DFT results

Compound, Symmetry, Functional, Result, measured
Cr2ThSi2, I4/mmm, DFT (r2SCAN), modulus of rigidity (G) 78.1 GPa; Young modulus 191 GPa; lateral contraction ratio ν 0.23; theoretical density 7.25 g/cc; bulk modulus (K) 116 GPa; universal anisotropic index 0.11, "density = 7.53 g/cm³ (Cr2ThSi2 type, X-ray density, X-ray diffraction)"
Ir3InAl2, P4/mmm, DFT (r2SCAN), 5d-projected local density of states at the Fermi level per eV per iridium atom 0.41; 5s-projected local density of states at the Fermi level per eV per indium atom 0.011; 5p-projected local density of states at the Fermi level per eV per indium atom 0.13; 3p-projected local density of states at the Fermi level per eV per aluminum atom 0.095, -
IrFeTaTi, F-43m, DFT (r2SCAN), Ta–Fe nearest-neighbor distance 2.68 Å; Ti–Fe nearest-neighbor distance 2.68 Å; Ti–Ir nearest-neighbor distance 2.68 Å, -
CaSO3, P21/m, DFT (r2SCAN), energy separation between the two highest valence bands 0.04 eV, -
ZnAgSr4, P4/mmm, DFT (r2SCAN), "absorption cross section per particle volume (C_abs/V) for a small sphere immersed in water, 400 to 700 nm 54 μm²/μm³; absorption cross section per particle volume (C_abs/V) for a small sphere immersed in water, 700 to 1350 nm 7.5 μm²/μm³", -
(NH4)2Nd2(CO3)(C2O4)3·2H2O, P-1, r²SCAN+rVV10, "electron occupation of the 2p subshell per nitrogen atom 4.2; nitrogen 2p band centre (filled states only, valence band top at zero) -7.38 eV; electron occupation of the 1s subshell per hydrogen atom 0.4; hydrogen 1s band centre (filled states only, valence band top at zero) -7.42 eV; electron occupation of the 5d subshell per neodymium atom 1.2; neodymium 5d band centre (filled states only, valence band top at zero) -3.86 eV", -
CoFeTi2Sb2, P-4m2, DFT (r2SCAN), Ti-site V_zz 0.14 ×10²¹ V/m²; titanium electric field gradient (EFG) asymmetry parameter 0.05; magnitude of the Ti quadrupole coupling constant 0.842 MHz; highest-frequency Ti NQR line 0.180 MHz; Fe-site V_zz 1.58 ×10²¹ V/m²; iron electric field gradient (EFG) asymmetry parameter 0.00, -
C16H6O8Pb2, C2/m, hybrid DFT (HSE06), theoretical direct band gap 3.25 eV; theoretical band gap in the presence of spin-orbit coupling 3.23 eV; theoretical smallest same-k valence-to-conduction gap with SOC 3.23 eV, -